| Crystal | Symmetry | Functional | ΔEf [eV per atom] |
|---|---|---|---|
| Sr8Ti7SiO24 | R-3 | r2SCAN | -3.40 |
| Rb3Ba4Ca8Si5As2 | P4/mmm | r²SCAN+rVV10 | -0.63 |
| K2PbSnIBrCl4 | P-1 | r²SCAN+rVV10 | -1.53 |
| ThTcGaH2 | P63/mmc | r2SCAN | -0.45 |